DFT results

Calculations on a single rhodium atom substituted into the copper lattice 3.6 Å beneath the (100) face with BEEF-vdW on rescaled rev-vdW-DF2 geometries (remark: the same calculation in rev-vdW-DF2 missed its lab check on pure metals) yield a ΔE_sub (Rh from Rh(s), Cu to Cu(s)) of -0.07 eV and a ΔE_seg (this site minus the equivalent site at 5.4 Å depth) of 0.01 eV.

Calculations on substitutional H at the Ir site 0.6 Å below the Si-terminated IrSi(011) surface (b < a < c, H sits off-centre in its vacancy, formation of the vacancy included) with RPBE on rescaled rev-vdW-DF2 geometries (remark: the same calculation in rev-vdW-DF2 missed its lab check on pure metals; metastable, as the impurity lies lower away from the site) yield a substitution energy of H for Ir, H from gaseous ½ H2, Ir returned to solid Ir of 1.86 eV and a ΔE_seg (this site minus the equivalent site at 3.5 Å depth) of 0.24 eV.

With RPBE on r2SCAN geometries, we obtain for substitutional Re on the Ta site in amorphous TaC (mean across local environments, one per site) (remark: not checked against measurements; a learned potential made the glass) a substitution energy with bulk Re and bulk Ta as reference states of 1.50 eV.

Calculations on a single iodine atom substituted into the ruthenium lattice 0.3 Å beneath the (10-11) face (I does not stay on-site when relaxed) with rev-vdW-DF2 (remark: this method missed its lab check on pure metals) yield a ΔE for host + HI(g) → host with I replacing one Ru + ½ H2(g) + Ru(s) of -1.36 eV and a ΔE_seg (this site minus the equivalent site at 4.4 Å depth) of -4.85 eV.

Calculations on substitutional Sc at a lattice site 2.3 Å below the stepped Mo(321) surface with rev-vdW-DF2 (remark: this method missed its lab check on pure metals) yield a ΔE_sub (Sc from Sc(s), Mo to Mo(s)) of -0.18 eV and a ΔE_seg (this site minus the equivalent site at 4.0 Å depth) of 0.00 eV.

Calculations on substitutional Ta on the Si site 0.5 Å below the Si/Ti-terminated C54-TiSi2(131) surface (lattice constants ordered a < b < c) with RPBE on rescaled rev-vdW-DF2 geometries (remark: the same calculation in rev-vdW-DF2 missed its lab check on pure metals) yield a ΔE_sub (Ta from Ta(s), Si to Si(s)) of 0.52 eV and a ΔE_seg (this site minus the equivalent site at 4.6 Å depth) of -1.00 eV.

Calculations on substitutional Zr at the Ti site 3.8 Å below the Si/Ti-terminated Ti5Si3(0001) surface with r2SCAN+rVV10 on rescaled rev-vdW-DF2 geometries (remark: the same calculation in rev-vdW-DF2 missed its lab check on pure metals; the slab may have a lower magnetic state) yield a ΔE_sub (Zr from Zr(s), Ti to Ti(s)) of 0.74 eV.

With r2SCAN+rVV10 on rescaled rev-vdW-DF2 geometries, we obtain for substitutional Zr at the Si site 5.4 Å below the Sc-terminated ScSi(010) surface (axes labelled so that c < a < b) (remark: the same calculation in rev-vdW-DF2 missed its lab check on pure metals; run without spin, though it may be magnetic) a ΔE_sub (Zr from Zr(s), Si to Si(s)) of 3.96 eV.

Calculations on a ferromagnetic Co(0001) slab with one Pd-for-Co substitution 4.0 Å below the surface with BEEF-vdW on rescaled rev-vdW-DF2 geometries (remark: the same calculation in rev-vdW-DF2 missed its lab check on pure metals) yield a Pd-on-Co substitutional formation energy E_form with chemical potentials from the elemental solids (Co ferromagnetic) of 0.42 eV.

With rev-vdW-DF2, we obtain for one Nb atom replacing one Si atom 5.1 Å under the Si-terminated (011) face of PtSi (indexed with b < a < c) (remark: this method missed its lab check on pure metals) a ΔE_sub (Nb from Nb(s), Si to Si(s)) of 1.88 eV.

Calculations on Be on Ti's site in amorphous Ti35Al15N50 (mean over sites) with r²SCAN (remark: not checked against measurements; a learned potential made the glass) yield a substitution energy with bulk Be and bulk Ti as reference states of 1.37 eV.

Calculations on a single Pd-for-Rh substitution in the uppermost atomic plane of Rh(110) with r2SCAN+rVV10 on rescaled rev-vdW-DF2 geometries (remark: the same calculation in rev-vdW-DF2 missed its lab check on pure metals) yield a ΔE_sub (Pd from Pd(s), Rh to Rh(s)) of -0.33 eV and a ΔE_seg (this site minus the equivalent site at 5.2 Å depth) of -0.63 eV.

With RPBE on rescaled rev-vdW-DF2 geometries, we obtain for one Ge atom filling a single Ni vacancy 5.0 Å beneath the Ni/Si-terminated (010) facet of NiSi (indexed with b < a < c) (remark: the same calculation in rev-vdW-DF2 missed its lab check on pure metals) a Ge-on-Ni substitutional formation energy E_form with chemical potentials from the elemental solids (Ni ferromagnetic) of 3.06 eV.

Calculations on substitutional K on the Ta site in amorphous Ta50Si20N30 (mean across local environments, one per site) with RPBE on r2SCAN geometries (remark: not checked against measurements; a learned potential made the glass) yield a substitution energy with bulk K and bulk Ta as reference states of 3.87 eV.

With RPBE on r2SCAN geometries, we obtain for substitutional Li on the Zr site in amorphous Ru50Zr50 (mean across local environments, one per site) (remark: not checked against measurements; a learned potential made the glass; only 1 site gave a value) a substitution energy with bulk Li and bulk Zr as reference states of 1.60 eV.

Calculations on Ir in place of one Ti atom 2.2 Å below the TiN(100) surface with RPBE on rescaled rev-vdW-DF2 geometries (remark: the same calculation in rev-vdW-DF2 missed its lab check on pure metals) yield a ΔE_sub (Ir from Ir(s), Ti to Ti(s)) of 6.21 eV and a ΔE_seg (this site minus the equivalent site at 4.2 Å depth) of -0.43 eV.

Calculations on a ferromagnetic Ni(111) slab with one Zr-for-Ni substitution 4.0 Å below the surface with r2SCAN+rVV10 on rescaled rev-vdW-DF2 geometries (remark: the same calculation in rev-vdW-DF2 missed its lab check on pure metals) yield a Zr-on-Ni substitutional formation energy E_form with chemical potentials from the elemental solids (Ni ferromagnetic) of -0.40 eV.

Calculations on Nb in place of one W atom 1.5 Å below the W(100) surface with rev-vdW-DF2 (remark: this method missed its lab check on pure metals) yield a ΔE_sub (Nb from Nb(s), W to W(s)) of -0.19 eV and a ΔE_seg (this site minus the equivalent site at 4.6 Å depth) of -0.02 eV.

Calculations on substitutional Ga on the Ti site in amorphous TiSi (mean across local environments, one per site) with r²SCAN (remark: not checked against measurements; a learned potential made the glass) yield a substitution energy with bulk Ga and bulk Ti as reference states of 1.38 eV.

Calculations on Nb in place of one Si atom 2.3 Å below the Mo/Si-terminated tetragonal MoSi2(110) surface with r2SCAN+rVV10 on rescaled rev-vdW-DF2 geometries (remark: the same calculation in rev-vdW-DF2 missed its lab check on pure metals) yield a ΔE_sub (Nb from Nb(s), Si to Si(s)) of 1.93 eV and a ΔE_seg (this site minus the equivalent site at 4.5 Å depth) of -0.47 eV.

With r2SCAN+rVV10 on rescaled rev-vdW-DF2 geometries, we obtain for Zr substituted for one Ta atom 3.7 Å beneath the N-terminated (10-11) surface of ε-TaN (remark: the same calculation in rev-vdW-DF2 missed its lab check on pure metals) a ΔE_sub (Zr from Zr(s), Ta to Ta(s)) of -1.16 eV.

With r²SCAN, we obtain for substitutional In on the W site in amorphous Ni55W45 (mean across local environments, one per site) (remark: not checked against measurements; a learned potential made the glass; only 1 site gave a value) a substitution energy with bulk In and bulk W as reference states of 0.82 eV.

Calculations on one Hf atom replacing one Si atom 5.3 Å under the Si-terminated (021) face of ZrSi2 (axes labelled so that c < a < b) with BEEF-vdW on rescaled rev-vdW-DF2 geometries (remark: the same calculation in rev-vdW-DF2 missed its lab check on pure metals) yield a ΔE_sub (Hf from Hf(s), Si to Si(s)) of 2.22 eV.

Calculations on substitutional Sb at the Ti site 5.1 Å below the Si/Ti-terminated TiSi(210) surface (axes labelled so that b < c < a) with RPBE on rescaled rev-vdW-DF2 geometries (remark: the same calculation in rev-vdW-DF2 missed its lab check on pure metals) yield an E_subst for Sb replacing Ti, with μ(Sb) = E(SbH3, gas) − (3/2)E(H2, gas) and μ(Ti) = E(solid Ti) per atom of 3.83 eV.